Calculated properties

MACE-MPA-0 (machine-learned potential) predicts that tetragonal Sc₄Nb₃VSi₄ in I-42m has a volume of 18.0 Å³ per atom. TM predicts that tetragonal Sr₃Al₂Se₆ in I4/mmm has a volume of 26.5 Å³ per atom. WC predicts that tetragonal KSrSb in P4/nmm has a median energy of the optical transitions of 3.046 eV. r2SCAN predicts that trigonal La₂N in P-3m1 has an energy of formation of -0.99 eV per atom. r2SCAN gives orthorhombic Fe₂InB₂ in Cmmm (on the lattice of Fe2AlB2) a mean distance to the nearest neighbour of 1.960 Å and a mean distance from the In site to its 2 nearest neighbours of 2.298 Å. r2SCAN+rVV10 predicts that tetragonal PtNiCu₂ in I-4m2 has a resistivity times mean free path, ρλ (along c) of 13.12 10⁻¹⁶ Ω m² and an energy relative to the P4/mmm structure of 0.96 meV/atom. r2SCAN predicts that Ba3Hf2O7 in I4/mmm (-1.5% biaxial strain in the (100) plane) has a lattice constant c of 21.49 Å, a density of 7.871 g/cm³, a mean distance to the nearest neighbour of 2.228 Å, a shortest distance from Ba to its first shell of neighbours of 2.586 Å, a longest distance from Ba to its first shell of neighbours of 2.945 Å and a strain normal to the (100) plane of 0.816 %. LDA gives tetragonal CaCuTeF in P4/nmm a volume of 17.3 Å³ per atom. PBEsol gives rhombohedral Sn₇Se₅Te₂ in R-3m (+2.25% shear strain between [11-20] and [0001]) (remark: without LO-TO splitting) a top optical phonon of 154 cm⁻¹. PBEsol gives rhombohedral LaNaSeTe in R-3m (remark: without LO-TO splitting) a top optical phonon of 184 cm⁻¹. PBEsol predicts that trigonal Mg₃Be₃Se₄Te₂ in P3m1 (on the lattice of Cd3Be3Se4Te2) has a lowest optical phonon at the zone centre (negative if imaginary) of 27.56 cm⁻¹. PET-OMAD-S (machine-learned potential) predicts that rhombohedral ordered Sn₀.₂₅Ge₀.₇₅S₀.₅Se₀.₅ in R3m (at 3 GPa) has a volume of 20.5 Å³ per atom. rSCAN predicts that Cu2ZnPd in Fm-3m (remark: doubtful: it includes the strain energy of another functional's geometry) has an energy of formation of -0.18 eV per atom. HSE06 gives orthorhombic GaAlBAs₃ in C222₁ a theoretical band gap of 1.75 eV. PBEsol+U predicts that tetragonal TbSBr in P4/nmm has a net moment of 2.00 μB per atom. MS-B86bl predicts that cubic Y₆InBiO₂ in Fm-3m has a volume of 22.2 Å³ per atom. LDA predicts that rock salt RbH has a shear modulus (Hill average) of 10.13 GPa, a Young's modulus (Hill average) of 24.78 GPa, an elastic constant C11 of 35.52 GPa, an elastic constant C12 of 4.57 GPa, an elastic constant C44 of 7.58 GPa and a highest zone-centre vibration of the computed cell of 611.2 cm⁻¹. r2SCAN gives trigonal BePb₂SSe₂ in P-3m1 a volume of 23.3 Å³ per atom. PET-OMat-S+D3(BJ) (machine-learned potential) gives rhombohedral CsScTe₂ in R3m (remark: without LO-TO splitting) a top optical phonon of 237 cm⁻¹. HSE06 predicts that tetragonal ordered PbS₀.₇₅Se₀.₂₅ in P4/mmm has a theoretical band gap of 0.78 eV. WC predicts that cubic Cs₂LiSbBr₆ in Fm-3m has a volume of 33.6 Å³ per atom. r2SCAN predicts that two-layer pseudowollastonite (CaSiO3) in C2/c (+1% biaxial strain in the (001) plane) has a lattice constant a of 11.92 Å, a lattice constant b of 6.914 Å, a lattice constant c of 10.44 Å, a density of 2.890 g/cm³, a mean distance to the nearest neighbour of 1.745 Å and a shortest distance from O to its first shell of neighbours of 1.586 Å. In the lab, unstrained CaSiO3 (pseudowollastonite, C2/c) shows a density of 2.898 g/cm³ (298 K). PBEsol+SOC predicts that trigonal Sn₃S₄Se₂ in P3m1 has a theoretical band gap of 0.66 eV. HSE06 predicts that orthorhombic AcBr₂I in Cmcm has a theoretical smallest direct gap of 4.029 eV.